Compound  System  Functional  Remark  Result
dissociation of one N(CH3)2 ligand from adsorbed Mo((CH3)3CN)2(N(CH3)2)2, giving Mo((CH3)3CN)2(N(CH3)2)* and N(CH3)2*, on Mo(110) at a CO precoverage of 4.6 nm⁻²  A = 1.75 nm²  harmonic transition-state theory on optB88-vdW//rev-vdW-DF2  the same calculation in rev-vdW-DF2 missed its lab check on clean surfaces' barriers; any barrier to entering the layer is left out; may be too fast, as any rise to the separated fragments isn't counted  log10 of the reactive sticking coefficient at 300 °C, neglecting site blocking by the layer 0.0
reaction Rh(EtCp)(cod)* → Rh(cyclo[CCH2CH2CHCHCH2CH2CH])(EtCp)* + H* on Rh(211) precovered with 1.1 (EtCp) per nm²  1.78 nm² cell, cod: 1,5-cyclooctadiene  harmonic transition-state theory on optB88-vdW//rev-vdW-DF2  the same calculation in rev-vdW-DF2 missed its lab check on clean surfaces' barriers; DFT didn't follow the whole path; may be too fast, as any rise to the separated fragments isn't counted  log10 of the reactive sticking coefficient at 300 °C, neglecting site blocking by the layer 0.0
reaction Si2Cl6* → 2 SiCl3* on Si-terminated NbSi2(10-12) precovered with 5.2 Br per nm²  A = 1.53 nm²  harmonic transition-state theory on RPBE//rev-vdW-DF2  the barrier may be too low, as DFT didn't follow the whole path; may be too fast, as any rise to the separated fragments isn't counted  log10 of the reactive sticking coefficient at 300 °C, neglecting site blocking by the layer -25.9
HCHO* → HCO* + H* on Ru(0001) precovered with 1.3 dmpd nm⁻²  1.59 nm² cell, dmpd: 2,4-dimethylpentadienyl  harmonic transition-state theory on rev-vdW-DF2  this method missed its lab check on clean surfaces' barriers; any barrier to entering the layer is left out  log10 of the reactive sticking coefficient at 300 °C, neglecting site blocking by the layer 0.0
splitting of surface-bound HCOOH into surface-bound COOH and H on the iridium (211) surface already carrying 1.6 ethylcyclopentadienyl ligands per square nanometer  A = 1.82 nm²  harmonic transition-state theory on optB88-vdW//rev-vdW-DF2  the same calculation in rev-vdW-DF2 missed its lab check on clean surfaces' barriers; any barrier to entering the layer is left out  log10 of the reactive sticking coefficient at 300 °C, neglecting site blocking by the layer 0.0
reaction MoI4* → MoI3* + I* on Si-terminated tetragonal MoSi2(112) precovered with 6.5 CH3 per nm²  A = 1.24 nm²  harmonic transition-state theory on rev-vdW-DF2  this method missed its lab check on clean surfaces' barriers; the layer has a lower arrangement that the search missed; the barrier may be far too high, as the path may not begin at the reactant's lowest pose; the surface itself rearranges; the layer rearranges into a higher form than its reference, and a lower one may exist; close to its periodic image, so may depend on the cell's size; may include a further rebuilding of the surface; getting through the layer probably has a higher barrier; may be too fast, as any rise to the separated fragments isn't counted  log10 of the reactive sticking coefficient at 300 °C, neglecting site blocking by the layer -10.5
Co(CO)4* → Co(CO)3* + CO* over CoSi(100) terminated by Co and Si, CO precoverage 3.4 nm⁻²  A = 1.17 nm²  harmonic transition-state theory on optB88-vdW//rev-vdW-DF2  the same calculation in rev-vdW-DF2 missed its lab check on clean surfaces' barriers; only an estimate, as no saddle converged; may be too fast, as any rise to the separated fragments isn't counted  log10 of the reactive sticking coefficient at 300 °C, neglecting site blocking by the layer 0.0
elementary step WOCl4* → WCl4* + O* on the Si termination of tetragonal WSi2(112) at 18.5 nm⁻² W precoverage  A = 1.24 nm²  harmonic transition-state theory on RPBE//rev-vdW-DF2  the barrier may be far too high, as the path may not begin at the reactant's lowest pose; the saddle has no imaginary mode on a rigid slab; the layer is metastable; may be too fast, as any rise to the separated fragments isn't counted; further bonds break past the saddle  log10 of the reactive sticking coefficient at 300 °C 0.0